First-principles data

| formula | space group | case | method | result |
|---|---|---|---|---|
| vanadium cobalt phosphide VCoP | Pnma, orthorhombic | - | r²SCAN | bulk modulus 214 GPa |
| Nb2W7S | P4/nmm | - | r2SCAN+rVV10 | net magnetization 0.00 μB per atom |
| MoO(PO4) | P4/n | - | r2SCAN+U+rVV10 | formation energy from the elements -2.24 eV atom⁻¹ |
| rubidium indium vanadium oxide Rb₃InV₂O₈ | P-3m1, trigonal | gap: HSE06, wavelength: 589, thickness: 500 | r2SCAN with independent particles and HSE06's gap, where absorption reaches 1 per μm | photon energy at α = 1 × 10⁴ cm⁻¹ 5.21 eV |
| ZrPtGa intermetallic | P-62c, hexagonal | - | r²SCAN | net magnetization 0.00 μB per atom |
| lithium beryllium hydride LiBeH₃ | R-3c, rhombohedral | - | r²SCAN | formation energy from the elements -0.16 eV atom⁻¹ |
| LiPSi | Cmcm, orthorhombic | - | LAK | net magnetization 0.00 μB per atom |
| LiBe2BO4 | Pmn21 | - | r²SCAN | mass per unit volume 2.96 g/cm3; signed distance to the hull of all other phases (positive above) 7 meV/atom; cohesion energy 6.10 eV atom⁻¹ |